Calculated properties

Within r²SCAN molecular dynamics, the recoil ejection of HfCl from the surface of monoclinic-phase HfO2 (-111), bare, then loaded with HCl at 3.1 per square nanometre (single-trajectory MD, 25.35 eV recoil of the whole HfCl group along the outward surface normal, 5 Hf-O bonds to the surface, Hf 2.47 Å below the highest atom, 1.31 nm² cell, 0 K, departing fragment including ligands taken along by the kicked atoms and excluding any that broke off) is found to have a height gained by the departing fragment at t = 11.8 fs of 0.56 Å, a height gained by the departing fragment at t = 22.3 fs of 1.03 Å, a height gained by the departing fragment at t = 34.3 fs of 1.53 Å, a height gained by the departing fragment at t = 47.8 fs of 2.04 Å, a height gained by the departing fragment at t = 62.8 fs of 2.53 Å and a height gained by the departing fragment at t = 80.8 fs of 3.04 Å.